Computed values

SnS-type monolayer SnS, at +2% strain along the zigzag axis with the other axis held, uniform polarization reversal at fixed lattice, s is the path length over all atoms by r²SCAN+rVV10 (remark: not checked against measurements) → total energy at path coordinate s = 0.15 Å referenced to the starting point 26.8 meV per 4-atom cell, total energy at path coordinate s = 0.31 Å referenced to the starting point 72.4 meV per 4-atom cell, total energy at path coordinate s = 0.49 Å referenced to the starting point 93.2 meV per 4-atom cell, total energy at path coordinate s = 0.62 Å referenced to the starting point 85.3 meV per 4-atom cell, total energy at path coordinate s = 0.79 Å referenced to the starting point 74.5 meV per 4-atom cell